[r²SCAN+rVV10] C8H14O4 [P21/c]: avg. Bader vol. (C) = 8.0 Å3, avg. Bader vol. (H) = 6.8 Å3, avg. Bader vol. (O) = 15.2 Å3
[r²SCAN+rVV10] C12H22O4Pb [P-1, No. 2]: hydrostatic pressure coefficient of the energy gap = 58.7 meV/GPa, calculated bandgap volume deformation potential αV = -0.77 eV, calculated change in the smallest direct energy gap per unit volumetric strain = 0.34 eV, bulk modulus of elasticity = 13.1 GPa
[r2SCAN] Ca3Cu2Sn4 [C2/m, No. 12]: interband ε2 at 3 eV = 17, interband ε2 at 5 eV = 6.4
[r²SCAN+rVV10] C5H11NO5S [P-1, No. 2]: ΔEf = -0.48 eV per atom